Formula, Space group, System, Functional, Remark, Result
(V_O + 2F) defect near the interface of orthorhombic Hf0.5Zr0.5O2(100) on an amorphous SiO2 layer, -, "1.9 Å deep in a-SiO2, measured from interface 1", HISS, one site in one model; not checked against measurements, "−ΔE for the capture of 2 free F atoms, with q = 0 before and after capture 9.30 eV; binding energy (positive if bound) relative to 2 free F atoms (Fermi level at mid-gap of orthorhombic Hf0.5Zr0.5O2) 9.30 eV; binding energy (positive if bound) relative to 2 free F atoms (Fermi level at the CBM of orthorhombic Hf0.5Zr0.5O2) 9.30 eV"
single Ga-for-Ti substitution 1.1 Å under the mixed Si–Ti termination of Ti5Si3(0001), -, -, RPBE on rescaled rev-vdW-DF2 geometries, "the same calculation in rev-vdW-DF2 missed its lab check on pure metals; reference state: run without spin, though it may be magnetic", "impurity segregation energy, E(this site) − E(same site type 3.8 Å deep) -0.06 eV"
HfSiO4, "I41/amd, tetragonal", "nickel replacing hafnium, net spin moment: 3 μB for charge +1, 2 μB for charge 0", DFT-r2SCAN, the spin is unsure; from an extrapolated curve; such values missed their lab check, "Franck–Condon relaxation energy in charge state +1 after a vertical transition from charge state 0 0.71 eV; Huang–Rhys factor in charge state +1, starting from the geometry of charge state 0 14"
α-Al2O3, "R-3c, rhombohedral", "ruthenium at an interstitial site, charge -1, spin 1/2, about C1 symmetry, nucleus: O with 4 Al at 1.88 to 2.11 Å and 1 Ru at 2.52 Å, 2.52 Å from the atom with the most spin", PBEsol on HSE06 geometries, this charge is never the stable one, isotropic ¹⁷O HFCC -32.7 MHz; ¹⁷O dipolar hyperfine coupling T (A∥ = a_iso + 2T) -4.15 MHz; ¹⁷O quadrupole coupling constant 2.29 MHz; net spin within the atom's Voronoi cell 0.033 electrons